First-principles data

crystal & case & functional & remark & Hill bulk modulus, B_H [GPa] & G_VRH [GPa] \\
\hline
Hf0.5Zr0.5O2:Sc (Pca2₁, 6.25% cation-site substitution, 1.56% of O sites vacant for charge balance) & stress-free, one quasi-random Hf15Zr15Sc2O63 cell & DFT-PBEsol & not checked against measurements & 211 & 102 \\
orthorhombic Pca2_1 HfO2:Al (6.25% of cation sites) with compensating vacancies on 1.56% and additional uncompensated vacancies on 3.12% of the O sites & stress-free, one quasi-random Hf30Al2O61 cell & r²SCAN+rVV10 & not checked against measurements & 219 & 104 \\
polar orthorhombic Hf0.5Zr0.5O2 (space group 29) with a cation-site Ti fraction of 18.8% & stress-free, one quasi-random Hf13Zr13Ti6O64 cell & hybrid DFT (HSE06) & not checked against measurements; uncertain, as one strain is very soft & 100 & 70 \\
polar orthorhombic (Pca21) HfO2 with Gd on 6.25% of the cation sites, Ti on 3.12% of the cation sites and compensating vacancies on 1.56% of the O sites & stress-free, one quasi-random Hf29Gd2TiO63 cell & hybrid DFT (HSE06) & not checked against measurements & 184 & 99 \\